## Mo13 Nb3 (Amm2), -2.4% biaxial strain in the (001) plane
DFT-PBEsol results
atomic volume: 15.3 A^3/atom

## ordered CdMnS0.5Se1.5 (P1), -1.2% uniaxial strain along [001]
DFT-r2SCAN results
atomic volume: 26.0 A^3/atom

## ordered Hf0.75Zr0.25O2 (P-4m2), -3% biaxial strain in the (001) plane
DFT-r2SCAN results
atomic volume: 10.5 A^3/atom

## Ba1 Cu2 In1 S1 Se3 (Cm)
DFT-r2SCAN results
atomic volume: 24.6 A^3/atom

## Ag1 Cd2 Ga1 Se4 (Pm)
DFT-PBEsol results
atomic volume: 26.6 A^3/atom

## Al1 O1 (Imm2), -1% biaxial strain in the (010) plane
DFT-HSE06 results
atomic volume: 14.4 A^3/atom

## Mg2CdZn2Te5 (I-4m2)
DFT-r2SCAN results
atomic volume: 31.9 A^3/atom

## Bi1 Cu2 In1 Sn1 (C2/m)
DFT-r2SCAN results
atomic volume: 21.9 A^3/atom

## Cl6 Pu1 Tl2 (P-3m1)
DFT-PBEsol results
atomic volume: 28.5 A^3/atom

## Ag8 Tl1 (I4/mmm)
BEEF-vdW results
atomic volume: 19.6 A^3/atom

## Ba1 O6 Pb1 Sn2 (Amm2)
DFT-r2SCAN results
atomic volume: 14.0 A^3/atom

## CsRbOsO4 (I-4), I-4 order with 78% unlike pairs
SevenNet-l3i5 (machine-learned potential) results
atomic volume: 29.1 A^3/atom

## RuRh4Ni5 (P3m1)
PET-OMat-S (machine-learned potential) results
atomic volume: 12.7 A^3/atom

## Ti3MoCo2Cu2 (P4mm)
DFT-HSE06 results
atomic volume: 13.4 A^3/atom

## Cd1 Pb4 Se3 Te2 (Cm)
DFT-PBEsol results
atomic volume: 29.5 A^3/atom

## Al1 Ba3 O6 Sc1 (Cmmm)
DFT-PBEsol results
atomic volume: 15.4 A^3/atom